Simulation summary

* AbA BaB AbA-stacked WS$_{2}$/MoS$_{2}$/WS$_{2}$ heterotrilayer, stacking listed bottom to top, anions in uppercase, layers strained to a common in-plane lattice constant: DFT-LDA (remark: not checked against measurements; the LDA lacks long-range dispersion) per-interface interlayer cohesive energy 12.89 meV Å⁻²
* 5-layer stack of BN in Ab Ca Bc Ca Ac stacking, stacking listed bottom to top, anions in uppercase: r2SCAN+rVV10 (remark: not checked against measurements) per-interface interlayer cohesive energy 21.48 meV Å⁻², electrostatic potential jump from the vacuum below to the vacuum above -119.7 mV, out-of-plane polarization P_2D (positive upward) -1.060 pC/m
* 5-layer MoSe$_{2}$ van der Waals homostructure with an AbA/BcB/CaC/AbA/BcB stacking pattern, stacking listed bottom to top, anions in uppercase: r2SCAN+rVV10 (remark: not checked against measurements) per-interface interlayer cohesive energy 21.74 meV Å⁻²
* 4-layer stack of InSe in AbbA BccB CbbC AccA stacking, stacking listed bottom to top, anions in uppercase: r2SCAN+rVV10 (remark: not checked against measurements) per-interface interlayer cohesive energy 14.87 meV Å⁻², electrostatic potential jump from the vacuum below to the vacuum above 0.0 mV, out-of-plane polarization P_2D (positive upward) 0.000 pC/m